r2SCAN+rVV10 shifted to the HSE06 gap run on C14H8Mn2N12W [P-1, No. 2] finished: refractive index at long wavelengths = 1.81, electronic permittivity = 3.26, refractive index at 589 nm = 1.86, birefringence at long wavelengths = 0.130, birefringence at 589 nm = 0.138, Abbe number = 19
r2SCAN+U shifted to the HSE06 gap run on VO2 [Pca21] finished: refractive index at long wavelengths = 2.85, electronic permittivity = 8.14, refractive index at 589 nm = 3.48, birefringence at long wavelengths = 0.412, birefringence at 589 nm = 0.709, onset of direct absorption at 1 per μm = 2.18 eV; vs measured: VO2 (P21/c): refractive index = 2.76 (at 3400 nm), electronic permittivity = 9.7
r2SCAN+rVV10 shifted to the HSE06 gap run on Y2SnI2 [P-3m1] finished: refractive index at long wavelengths = 3.52, electronic permittivity = 12.4, refractive index at 589 nm = 2.26, birefringence at long wavelengths = 0.934, birefringence at 589 nm = 1.825, onset of direct absorption at 1 per μm = 0.83 eV
r2SCAN+rVV10 shifted to the HSE06 gap run on TaLi3SeS3 [R3m, No. 160] finished: refractive index at long wavelengths = 1.95, electronic permittivity = 3.81, refractive index at 589 nm = 2.03, birefringence at long wavelengths = 0.046, birefringence at 589 nm = 0.062, Abbe number = 16
r2SCAN+rVV10 shifted to the HSE06 gap run on Rb2CdSbH [P21/m] finished: refractive index at long wavelengths = 2.45, electronic permittivity = 5.99, refractive index at 589 nm = 3.15, birefringence at long wavelengths = 0.512, birefringence at 589 nm = 1.261, onset of direct absorption at 1 per μm = 2.20 eV
r2SCAN+rVV10 shifted to the HSE06 gap run on CuAgI2 [Pmn21, No. 31] finished: refractive index at long wavelengths = 2.23, electronic permittivity = 4.98, refractive index at 589 nm = 2.36, birefringence at long wavelengths = 0.040, birefringence at 589 nm = 0.054, onset of direct absorption at 1 per μm = 2.48 eV
r2SCAN+rVV10 shifted to the HSE06 gap run on ZnGdCsS3 [Cmcm, No. 63] finished: refractive index at long wavelengths = 2.18, electronic permittivity = 4.74, refractive index at 589 nm = 2.27, birefringence at long wavelengths = 0.103, birefringence at 589 nm = 0.125, Abbe number = 17
r2SCAN shifted to the HSE06 gap run on LaInO3 [P63cm] finished: refractive index at long wavelengths = 1.98, electronic permittivity = 3.93, refractive index at 589 nm = 2.03, birefringence at long wavelengths = 0.011, birefringence at 589 nm = 0.011, Abbe number = 27
r2SCAN+U shifted to the HSE06 gap run on UMnPb2O6 [C2/m, No. 12] finished: refractive index at long wavelengths = 2.35, electronic permittivity = 5.54, refractive index at 589 nm = 2.48, birefringence at long wavelengths = 0.069, birefringence at 589 nm = 0.057, onset of direct absorption at 1 per μm = 2.89 eV
r2SCAN+rVV10 shifted to the HSE06 gap run on PrCaKCl6 [P-31c, No. 163] finished: refractive index at long wavelengths = 1.65, electronic permittivity = 2.71, refractive index at 589 nm = 1.67, birefringence at long wavelengths = 0.024, birefringence at 589 nm = 0.026, Abbe number = 41
r2SCAN+U shifted to the HSE06 gap run on RaMnO3 [P63/mmc] finished: refractive index at long wavelengths = 2.16, electronic permittivity = 4.65, refractive index at 589 nm = 2.23, birefringence at long wavelengths = 0.226, birefringence at 589 nm = 0.268, Abbe number = 20
r2SCAN shifted to the HSE06 gap run on La2ZnTiO6 (lanthanum zinc titanate) [R-3, No. 148] finished: refractive index at long wavelengths = 2.15, electronic permittivity = 4.64, refractive index at 589 nm = 2.20, birefringence at long wavelengths = 0.063, birefringence at 589 nm = 0.066, Abbe number = 33
r2SCAN+rVV10 shifted to the HSE06 gap run on C13H16N4O3 [P-1, No. 2] finished: refractive index at long wavelengths = 1.69, electronic permittivity = 2.85, refractive index at 589 nm = 1.72, birefringence at long wavelengths = 0.282, birefringence at 589 nm = 0.313, Abbe number = 32
r2SCAN shifted to the HSE06 gap run on BaTlNaO3 [C2/c, No. 15] finished: refractive index at long wavelengths = 2.05, electronic permittivity = 4.19, refractive index at 589 nm = 2.15, birefringence at long wavelengths = 0.112, birefringence at 589 nm = 0.124, onset of direct absorption at 1 per μm = 2.73 eV
r2SCAN+rVV10 shifted to the HSE06 gap run on Ba3OTe2 [Pnma] finished: refractive index at long wavelengths = 2.23, electronic permittivity = 4.98, refractive index at 589 nm = 2.38, birefringence at long wavelengths = 0.024, birefringence at 589 nm = 0.026, onset of direct absorption at 1 per μm = 2.58 eV
r2SCAN+rVV10 shifted to the HSE06 gap run on ScY3Te6 [R-3, No. 148] finished: refractive index at long wavelengths = 2.82, electronic permittivity = 7.93, refractive index at 589 nm = 3.38, birefringence at long wavelengths = 0.059, birefringence at 589 nm = 0.012, onset of direct absorption at 1 per μm = 2.14 eV
r2SCAN+rVV10 shifted to the HSE06 gap run on PdCs2Se8 [I41/acd, No. 142] finished: refractive index at long wavelengths = 2.50, electronic permittivity = 6.25, refractive index at 589 nm = 2.89, birefringence at long wavelengths = 0.228, birefringence at 589 nm = 0.335, onset of direct absorption at 1 per μm = 2.35 eV
r2SCAN+rVV10 shifted to the HSE06 gap run on Rb2GeS3 [C2/m, No. 12] finished: refractive index at long wavelengths = 1.94, electronic permittivity = 3.78, refractive index at 589 nm = 2.01, birefringence at long wavelengths = 0.107, birefringence at 589 nm = 0.124, Abbe number = 21
r2SCAN shifted to the HSE06 gap run on Ca4PS2Br [P2/m, No. 10] finished: refractive index at long wavelengths = 2.29, electronic permittivity = 5.22, refractive index at 589 nm = 2.46, birefringence at long wavelengths = 0.052, birefringence at 589 nm = 0.146, onset of direct absorption at 1 per μm = 1.88 eV
r2SCAN shifted to the HSE06 gap run on Al3K4Si3O12Cl [P-43n, No. 218] finished: refractive index at long wavelengths = 1.48, electronic permittivity = 2.20, refractive index at 589 nm = 1.49, Abbe number = 71, onset of direct absorption at 1 per μm = 6.75 eV, calculated onset above band gap = 0.45 eV
r2SCAN+rVV10 shifted to the HSE06 gap run on InBiSe2 [R3m, No. 160] finished: refractive index at long wavelengths = 4.44, electronic permittivity = 19.7, refractive index at 589 nm = 4.91, birefringence at long wavelengths = 0.414, birefringence at 589 nm = 0.045, onset of direct absorption at 1 per μm = 0.61 eV
r2SCAN+rVV10 shifted to the HSE06 gap run on MgK2RbCl5 [Immm, No. 71] finished: refractive index at long wavelengths = 1.59, electronic permittivity = 2.54, refractive index at 589 nm = 1.61, birefringence at long wavelengths = 0.008, birefringence at 589 nm = 0.009, Abbe number = 52
r2SCAN shifted to the HSE06 gap run on Pd2NiRb2S4 [Fmmm, No. 69] finished: refractive index at long wavelengths = 2.46, electronic permittivity = 6.05, refractive index at 589 nm = 2.79, birefringence at long wavelengths = 0.137, birefringence at 589 nm = 0.121, onset of direct absorption at 1 per μm = 2.38 eV
r2SCAN+U shifted to the HSE06 gap run on CuNiF4 [Cmmm] finished: refractive index at long wavelengths = 1.56, electronic permittivity = 2.42, refractive index at 589 nm = 1.57, birefringence at long wavelengths = 0.030, birefringence at 589 nm = 0.033, Abbe number = 45